Calculated properties

Q: What does optB88-vdW give for CrLaS3(0 0 1) (Pnma, orthorhombic) (6.5 Å thin film)?
A: The electron affinity is 3.85 eV.

Q: What does WC give for the (100) surface of Mg2Cd3S5 (I-4m2) (8.2 Å film)?
A: The electron affinity is 3.82 eV.

Task: estimate the r2SCAN+D3(BJ)-ATM result for CdMgSTe(11-20) (R3m, rhombohedral) (4.3 Å thin film).
Answer: electron affinity 3.15 eV

Task: estimate the LDA result for a 2D sheet of SnSSe (P63mc, hexagonal) (layer count 3) (remark: doubtful).
Answer: electron affinity 6.16 eV

Q: What does LAK give for the (110) surface of CsK2Sb (Fm-3m) (12.1 Å film)?
A: The electron affinity is 2.10 eV.
Measurements on CsK2Sb (Fm-3m) find an electron affinity of 1.1 eV.

Q: What does rev-vdW-DF2 give for a sheet of Hf2ZrSe6 (C2/m) (2 layers)?
A: The electron affinity is 5.29 eV.

Q: What does HSE06 give for Zn4HgTe5(0 1 0) (Imm2, orthorhombic) (10.9 Å thin film)?
A: The electron affinity is 3.56 eV.

Task: estimate the PBEsol result for GaIn4As2Sb3(1 0 0) (I-4m2, tetragonal) (8.9 Å thin film).
Answer: electron affinity 4.11 eV

Task: estimate the HSE06 result for SnGe2Si2(1 0 0) (C2/m, monoclinic) (H-passivated thin film, t = 10.1 Å).
Answer: electron affinity 3.46 eV

Q: What does r2SCAN give for Ga6SbAs5(10-10) (P31m, trigonal) (12.1 Å thin film)?
A: The electron affinity is 3.84 eV.

Task: estimate the r2SCAN result for wolframite-type VFeO4(0 0 1) (7.1 Å thin film) (remark: not the ground state).
Answer: electron affinity 5.73 eV

Q: What does r2SCAN give for tellurium substituting for selenium (Te(Se)) in a sheet of AgScP2Se6 (1 out of 18)?
A: The electron affinity is 4.00 eV.

Task: estimate the r2SCAN result for LaCN2F(1 0 0) (Cmcm, orthorhombic) (7.7 Å thin film).
Answer: electron affinity 1.71 eV

Task: estimate the TM result for the (100) surface of Na2HgSnSe4 (I-4) (6.7 Å film).
Answer: electron affinity 3.61 eV

Q: What does revTPSS give for VTlK2Se4(1 0 0) (I-42m, tetragonal) (7.8 Å thin film)?
A: The electron affinity is 4.00 eV.

Q: What does HSE12 give for AlInAsSb(1 0 0) (Pmn21, orthorhombic) (6.5 Å thin film)?
A: The electron affinity is 4.07 eV.